Simulation summary

* Hf₃ZrAs₂P₂ in P3m1: r2SCAN orbital-resolved DOS at EF for Hf 5d (eV⁻¹ per Hf atom) 0.40, orbital-resolved DOS at EF for Zr 4d (eV⁻¹ per Zr atom) 0.47, orbital-resolved DOS at EF for As 4s (eV⁻¹ per As atom) 0.005, orbital-resolved DOS at EF for As 4p (eV⁻¹ per As atom) 0.040, orbital-resolved DOS at EF for P 3p (eV⁻¹ per P atom) 0.029
* ZrCl (zirconium monochloride) in P3̄m1: r2SCAN+rVV10 imaginary part of the interband dielectric function at 0.5 eV 7.9, imaginary part of the interband dielectric function at 0.75 eV 6.5, imaginary part of the interband dielectric function at 1 eV 11, imaginary part of the interband dielectric function at 1.25 eV 17, imaginary part of the interband dielectric function at 1.5 eV 11, imaginary part of the interband dielectric function at 2 eV 15
* CrFe5Ir6 in Immm: r2SCAN cell volume per atom 13 Å^3/atom
* Cu₂FeZr₃S₈ in R3̄m: r2SCAN net spin moment 0.0 μB/atom